Calculated properties

Crystal	Symmetry	Theory	Remark	net spin moment [Bohr magnetons per atom]
K2HoWO4(PO4)	Ibca	r2SCAN	4f moments left out	0.00
TlPb3Se4	Cmmm	r2SCAN+rVV10	-	0.00
glaserite-type K3ScV2O8	-	r2SCAN	-	0.00
Ba8Bi16O47S	Cm	HSEsol	-	0.00